PBEsol ΔSCF on r2SCAN+rVV10 geometries gives an N atom (bonded to 2 C and Zr, and to Zr of the surface; one of 3 alike) of intact adsorbed ZrCp(NMe2)3 on pristine monoclinic ZrO2(-111) (surface concentration Γ = 0.75 nm⁻²) (remark: its lab check passed, but had no case like this) a N 1s core-level binding energy (CLBE, from the surface's pre-adsorption vacuum level, aligned to one measured peak) of 403.45 eV.

r2SCAN+rVV10 gives •Si≡(Ge,O,Si) dangling bond near the interface of the HfO2/SiO2/Si0.5Ge0.5(001) stack with the Si0.5Ge0.5 strained to Si (0.7 Å into the Si0.5Ge0.5 from interface 1, the upper (001) face of Si0.5Ge0.5 against SiO2, total charge 0, reaction: Si• + NH3 → Si-NH2 + H) (remark: one path at one site in one model; the released atom ends up bonded, not free; not checked against measurements) a forward barrier height of 2.80 eV, an energy of the transition state relative to the final state of 1.56 eV and an E_FS − E_IS of 1.23 eV.

harmonic transition-state theory on rev-vdW-DF2 gives MoBr4* + Si* → MoBr3* + SiBr* on Mo(110) predosed to 10.7 Si per nm² (A = 1.12 nm²) (remark: this method missed its lab check on clean surfaces' barriers; an adsorbed state may be short-lived; may be too fast, as any rise to the separated fragments isn't counted) a common logarithm of the rate constant of the forward reaction in s⁻¹ per site, at 200 °C and unit coverages of 8.4, a common logarithm of the rate constant of the forward reaction in s⁻¹ per site, at 300 °C and unit coverages of 9.0 and a common logarithm of the rate constant of the forward reaction in s⁻¹ per site, at 400 °C and unit coverages of 9.5.

HSE06 gives H_i in an Ru(0001)/a-Al2O3/Ru(0001) stack (distance 3.4 Å to the electrode's outermost atomic plane, interface 1, in the a-Al2O3 layer, 10.5×10¹³ cm⁻²) (remark: one site in one model; run without spin; only its sign was checked against measurements) a ΔSBH for electrons (positive = increase in effective work function) of -0.97 eV.